DFT results

With r²SCAN, we obtain for the La-Ir-Pt compound La$_{2}$IrPt (space group P2$_{1}$/m, No. 11) a calculated electronic band gap E$_{g}$ with SOC included of 0.00 eV.
With r²SCAN, we obtain for the thallium titanium vanadium sulfide TlTiV$_{4}$S$_{8}$ (space group C2/m, No. 12) a calculated electronic band gap E$_{g}$ with SOC included of 0.00 eV.
Calculations on the Rh-Ir-In compound Rh$_{2}$IrIn$_{4}$ (space group R$\bar{3}$m, No. 166) with r²SCAN yield a calculated electronic band gap E$_{g}$ with SOC included of 0.00 eV.
With r²SCAN, we obtain for the lanthanum palladium antimonide La$_{2}$Pd$_{6}$Sb (space group C2/m, No. 12) a calculated electronic band gap E$_{g}$ with SOC included of 0.00 eV.
With r2SCAN+rVV10, we obtain for the ytterbium yttrium telluride YbY$_{2}$Te$_{3}$ (space group P$\bar{3}$m1, No. 164) a calculated electronic band gap E$_{g}$ with SOC included of 0.00 eV.
Calculations on the lanthanum palladium antimonide LaPd$_{4}$Sb (space group Cmmm, No. 65) with HSE06 yield a calculated electronic band gap E$_{g}$ with SOC included of 0.00 eV.
With r²SCAN, we obtain for Tl4AgZn3F12 (space group Im-3m) a calculated electronic band gap E$_{g}$ with SOC included of 0.31 eV.
Calculations on Sc$_{4}$SbN$_{3}$ (space group P6$_{3}$/mmc, No. 194) with HSE06 yield a calculated electronic band gap E$_{g}$ with SOC included of 0.00 eV.
With r²SCAN, we obtain for ZrNiPt2 (space group P4/mmm) a calculated electronic band gap E$_{g}$ with SOC included of 0.00 eV.
With r²SCAN, we obtain for the In-Sn compound In$_{2}$Sn (space group C2/m, No. 12) a calculated electronic band gap E$_{g}$ with SOC included of 0.00 eV.
Calculations on the La-Ni-In-Sn compound La$_{2}$Ni$_{3}$InSn$_{4}$ (space group P$\bar{4}$m2, No. 115) with r²SCAN yield a calculated electronic band gap E$_{g}$ with SOC included of 0.00 eV.
With r²SCAN, we obtain for the Ca-Cu-Au compound Ca$_{5}$Cu$_{2}$Au (space group I4/mcm, No. 140) a calculated electronic band gap E$_{g}$ with SOC included of 0.00 eV.